Simulation summary

At the SOGGA level, CdBe2STe2 in C222 shows a ΔH$_f$ of -0.21 eV/atom. At the MACE-MPA-0 (machine-learned potential) level, In$_2$NBi in P4/nmm shows a ΔH$_f$ of 0.25 eV/atom. At the r2SCAN+rVV10 level, YHS$_2$ in Pmn2$_1$ shows a ΔH$_f$ of -1.61 eV/atom. According to r2SCAN+rVV10, GeSn2Si in Cm (remark: doubtful: it includes the strain energy of another functional's geometry) has a ΔH$_f$ of 0.21 eV/atom.